First-principles data

crystal, symmetry, theory, volume [Å³/atom]
Ge2Sb2Te5, Cm, GGA-PBE, 33.0